First-principles data

AgZrCl<sub>5</sub> [C2/c] / r2SCAN + spin-orbit coupling / valence spin splitting 0.00 meV / valence spin splitting coefficient α 0.00 eV Å / conduction spin splitting 0.00 meV / conduction spin splitting coefficient α 0.00 eV Å
RbAgZnSe<sub>2</sub> [Cmme] / r2SCAN + spin-orbit coupling / valence spin splitting 0.00 meV / valence spin splitting coefficient α 0.00 eV Å / conduction spin splitting 0.00 meV / conduction spin splitting coefficient α 0.00 eV Å
CsBiGeTe<sub>3</sub> [P2<sub>1</sub>/m] / r2SCAN + spin-orbit coupling / valence spin splitting 0.00 meV / valence spin splitting coefficient α 0.00 eV Å / conduction spin splitting 0.00 meV / conduction spin splitting coefficient α 0.00 eV Å
NaCd2AlS4 [I-42m] / r2SCAN + spin-orbit coupling / valence spin splitting 0.00 meV / conduction spin splitting 0.00 meV
Cs<sub>2</sub>MgSnBr<sub>6</sub> [Fm-3m] / r2SCAN + spin-orbit coupling / valence spin splitting 0.00 meV / valence spin splitting coefficient α 0.00 eV Å / conduction spin splitting 0.00 meV / conduction spin splitting coefficient α 0.00 eV Å
Cs<sub>2</sub>MgBr<sub>3</sub>Cl [Immm] / r2SCAN + spin-orbit coupling / valence spin splitting 0.00 meV / valence spin splitting coefficient α 0.00 eV Å / conduction spin splitting 0.00 meV / conduction spin splitting coefficient α 0.00 eV Å
C<sub>5</sub>H<sub>10</sub>ClN<sub>3</sub> [P2<sub>1</sub>/c] / r2SCAN + spin-orbit coupling / valence spin splitting 0.00 meV / valence spin splitting coefficient α 0.00 eV Å / conduction spin splitting 0.00 meV / conduction spin splitting coefficient α 0.00 eV Å
C<sub>16</sub>H<sub>16</sub>N<sub>4</sub>O<sub>3</sub> [P-1] / r2SCAN + spin-orbit coupling / valence spin splitting 0.00 meV / valence spin splitting coefficient α 0.00 eV Å / conduction spin splitting 0.00 meV / conduction spin splitting coefficient α 0.00 eV Å
SrSnO<sub>3</sub> [R-3] / r2SCAN + spin-orbit coupling / valence spin splitting 0.00 meV / valence spin splitting coefficient α 0.00 eV Å / conduction spin splitting 0.00 meV / conduction spin splitting coefficient α 0.00 eV Å
C<sub>12</sub>H<sub>7</sub>Cl<sub>3</sub> [Cc] / r2SCAN + spin-orbit coupling / valence spin splitting 0.00 meV / conduction spin splitting 0.00 meV
C<sub>18</sub>H<sub>24</sub>N<sub>2</sub>O<sub>4</sub> [P-1] / r2SCAN + spin-orbit coupling / valence spin splitting 0.00 meV / valence spin splitting coefficient α 0.00 eV Å / conduction spin splitting 0.00 meV / conduction spin splitting coefficient α 0.00 eV Å
MgNbOsAl [F-43m] / r2SCAN + spin-orbit coupling / valence spin splitting 16 meV / valence spin splitting coefficient α 0.34 eV Å / conduction spin splitting 0.00 meV / conduction spin splitting coefficient α 0.06 eV Å
Cs3KZn2Cl8 [P-3m1] / r2SCAN + spin-orbit coupling / valence spin splitting 0.00 meV / valence spin splitting coefficient α 0.00 eV Å / conduction spin splitting 0.00 meV / conduction spin splitting coefficient α 0.00 eV Å
Ge(IO<sub>3</sub>)<sub>4</sub> [P-1] / r2SCAN + spin-orbit coupling / valence spin splitting 0.00 meV / valence spin splitting coefficient α 0.00 eV Å / conduction spin splitting 0.00 meV / conduction spin splitting coefficient α 0.00 eV Å
Cs<sub>6</sub>H<sub>3</sub>ClF<sub>2</sub> [C2/m] / r2SCAN + spin-orbit coupling / valence spin splitting 0.00 meV / valence spin splitting coefficient α 0.00 eV Å / conduction spin splitting 0.00 meV / conduction spin splitting coefficient α 0.00 eV Å
Cs<sub>3</sub>KCr<sub>2</sub>O<sub>8</sub> [P-3m1] / r2SCAN + spin-orbit coupling / valence spin splitting 0.00 meV / valence spin splitting coefficient α 0.00 eV Å / conduction spin splitting 0.00 meV / conduction spin splitting coefficient α 0.00 eV Å
BaBe(AsO<sub>4</sub>)F [Cc] / r2SCAN + spin-orbit coupling / valence spin splitting 0.00 meV / conduction spin splitting 0.00 meV
C10H19N2O4P [P21] / r2SCAN + spin-orbit coupling / valence spin splitting 1 meV / conduction spin splitting 0.00 meV
Cs<sub>3</sub>LaBi<sub>2</sub>Se<sub>6</sub> [C2/m] / r2SCAN + spin-orbit coupling / valence spin splitting 0.00 meV / valence spin splitting coefficient α 0.00 eV Å / conduction spin splitting 0.00 meV / conduction spin splitting coefficient α 0.00 eV Å
LiZnF<sub>3</sub> [R3c] / r2SCAN + spin-orbit coupling / valence spin splitting 0.00 meV / conduction spin splitting 0.00 meV
CsTlAl<sub>2</sub>Cl<sub>8</sub> [R-3] / r2SCAN + spin-orbit coupling / valence spin splitting 0.00 meV / valence spin splitting coefficient α 0.00 eV Å / conduction spin splitting 0.00 meV / conduction spin splitting coefficient α 0.00 eV Å
Rb4ICl3 [I4/mmm] / r2SCAN + spin-orbit coupling / valence spin splitting 0.00 meV / valence spin splitting coefficient α 0.00 eV Å / conduction spin splitting 0.00 meV / conduction spin splitting coefficient α 0.00 eV Å
BaZnBe2O4 [P-62c] / r2SCAN + spin-orbit coupling / valence spin splitting 0.00 meV / conduction spin splitting 0.00 meV
Mg<sub>2</sub>TeS<sub>4</sub> [Fdd2] / r2SCAN + spin-orbit coupling / valence spin splitting 0.00 meV / conduction spin splitting 300 meV
Al4TiO8 [C2/m] / r2SCAN + spin-orbit coupling / valence spin splitting 0.00 meV / valence spin splitting coefficient α 0.00 eV Å / conduction spin splitting 0.00 meV / conduction spin splitting coefficient α 0.00 eV Å
C<sub>8</sub>H<sub>22</sub>N<sub>2</sub>O<sub>7</sub> [P2<sub>1</sub>] / r2SCAN + spin-orbit coupling / valence spin splitting 1 meV / conduction spin splitting 0.00 meV
Bi<sub>2</sub>MgO<sub>5</sub> [P2<sub>1</sub>/c] / r2SCAN + spin-orbit coupling / valence spin splitting 0.00 meV / valence spin splitting coefficient α 0.00 eV Å / conduction spin splitting 0.00 meV / conduction spin splitting coefficient α 0.00 eV Å
RbK2ZnH5 [I4/mcm] / r2SCAN + spin-orbit coupling / valence spin splitting 0.00 meV / valence spin splitting coefficient α 0.00 eV Å / conduction spin splitting 0.00 meV / conduction spin splitting coefficient α 0.00 eV Å
Ca10V6O25 [P-3] / r2SCAN + spin-orbit coupling / valence spin splitting 0.00 meV / valence spin splitting coefficient α 0.00 eV Å / conduction spin splitting 0.00 meV / conduction spin splitting coefficient α 0.00 eV Å
SrGa<sub>2</sub>O(BO<sub>3</sub>)<sub>2</sub> [R32] / r2SCAN + spin-orbit coupling / valence spin splitting 1 meV / conduction spin splitting 0.00 meV
K<sub>3</sub>Y<sub>3</sub>TiSe<sub>8</sub> [R-3m] / r2SCAN + spin-orbit coupling / valence spin splitting 0.00 meV / valence spin splitting coefficient α 0.00 eV Å / conduction spin splitting 0.00 meV / conduction spin splitting coefficient α 0.00 eV Å
cubic spinel ZnGa<sub>2</sub>O<sub>4</sub> / r2SCAN + spin-orbit coupling / valence spin splitting 0.00 meV / valence spin splitting coefficient α 0.00 eV Å / conduction spin splitting 0.00 meV / conduction spin splitting coefficient α 0.00 eV Å